At the G₀W₀@r2SCAN + r2SCAN relaxation energies level, argon at an interstitial site in ordered Hf0.5Zr0.5O2 (P-1) (alloy with ordered site occupancies) (remark: the carriers may be the host's own; a lower state may be missing; the host's gap may be too narrow; the carriers probably lie mostly on the host's atoms; not converged with the cell's size; not checked against measurements) shows a (+2/0) defect level above the top of the valence band of 1.68 eV.

According to HSE, Zn on Zr's site in monoclinic ZrO2 (P21/c) (net spin 1 μB at charge -1 and 0 μB at charge -2) (remark: one charge is never the lowest (negative U)) has a (-1/-2) defect level above the top of the valence band of 1.05 eV and a (-1/-2) defect level below the bottom of the conduction band of 4.24 eV.

At the G₀W₀@r2SCAN + r2SCAN relaxation energies level, cobalt incorporated on the gallium sublattice in corundum-type Ga2O3 (remark: less sure for a partly filled d or f shell; the host's gap may be too narrow; not converged with the cell's size; not checked against measurements) shows a (+1/0) defect level above the top of the valence band of 1.69 eV.

According to DD-RSH-CAM, Ir on Si's site in ZrSiO4 (I41/amd) (remark: spin-orbit coupling matters here, and is left out; less sure for a partly filled d or f shell) has a (0/-1) defect level above the top of the valence band of 4.62 eV, a (0/-1) defect level below the bottom of the conduction band of 3.38 eV, a (-1/-2) defect level above the top of the valence band of 5.78 eV, a (-1/-2) defect level below the bottom of the conduction band of 2.22 eV, a (-2/-3) defect level above the top of the valence band of 6.28 eV and a (-2/-3) defect level below the bottom of the conduction band of 1.72 eV.

At the DD-r2SCAN level, a pair made of tellurium incorporated on the arsenic sublattice and a vacancy on the gallium sublattice in cubic AsGa (total spin moment of 1 μB in the -1 charge state and 0 μB in the -2 charge state) shows a (-1/-2) defect level above the top of the valence band of 0.53 eV and a (-1/-2) defect level below the bottom of the conduction band of 0.82 eV.

According to r2SCAN with HSE06 band edges, niobium incorporated on the gallium sublattice in zincblende GaP (remark: less sure for a partly filled d or f shell; a charge may not be stable) has a (+2/+1) defect level above the top of the valence band of 0.10 eV and a (+2/+1) defect level below the bottom of the conduction band of 2.16 eV.

At the HSE level, a pair made of hydrogen at an interstitial site and the oxygen self-interstitial in cubic In2O3 (N↑ − N↓ equivalent to 1 μB at q = +2 and 0 μB at q = +1, higher-lying local minimum at q = +1) (remark: the pair isn't bound at some charges) shows a (+2/+1) defect level above the top of the valence band of 0.69 eV and a (+2/+1) defect level below the bottom of the conduction band of 1.92 eV.

At the r2SCAN with HSE06 band edges level, Au on Mg's site in MgAl2O4 spinel (Fd-3m) (remark: spin-orbit coupling matters here, and is left out; less sure for a partly filled d or f shell; the host's gap may be too narrow; this method missed its lab check) shows a (+2/+1) defect level above the top of the valence band of 1.14 eV, a (+2/+1) defect level below the bottom of the conduction band of 6.04 eV, a (+1/0) defect level above the top of the valence band of 2.07 eV, a (+1/0) defect level below the bottom of the conduction band of 5.11 eV, a (0/-1) defect level above the top of the valence band of 3.45 eV and a (0/-1) defect level below the bottom of the conduction band of 3.73 eV.

At the HSE level, arsenic at an interstitial site in ordered Mg0.5Zn0.5Se (P-4m2) (alloy with ordered site occupancies) (remark: a lower state may be missing; the guest may have taken a host atom's site; a charge may not be stable; the host's gap may be too narrow; this method missed its lab check) shows a (+3/+2) defect level above the top of the valence band of 0.53 eV, a (+3/+2) defect level below the bottom of the conduction band of 2.41 eV, a (+2/+1) defect level above the top of the valence band of 0.54 eV and a (+2/+1) defect level below the bottom of the conduction band of 2.40 eV.

According to HISS, a pair made of oxygen incorporated on the carbon sublattice and a vacancy on the carbon sublattice in 4H-CSi (hk configuration on C sites, total magnetic moment 1 μ_B for q = +3 and 0 μ_B for q = +2) (remark: one charge is never the lowest (negative U); the pair isn't bound at some charges; this method missed its lab check) has a (+3/+2) defect level above the top of the valence band of 0.56 eV and a (+3/+2) defect level below the bottom of the conduction band of 3.12 eV.

According to rev-vdW-DF2, a single-atom F adsorbate on free-standing puckered GeSe monolayer (remark: its spin or shape changed in this method; such values missed their lab check) has a (+1/-1) defect level above the top of the valence band of 0.07 eV, a (+1/-1) defect level below the bottom of the conduction band of 1.12 eV and an absolute (+1/-1) transition level (vacuum level = 0) of -4.64 eV.

According to HISS, interstitial F next to interstitial O in diamond cubic Si (Fd-3m) (net spin 1 μB at charge 0 and 0 μB at charge -1, in a metastable form at charge 0) (remark: one charge is never the lowest (negative U); this method missed its lab check) has a (0/-1) defect level above the top of the valence band of 0.48 eV and a (0/-1) defect level below the bottom of the conduction band of 0.95 eV.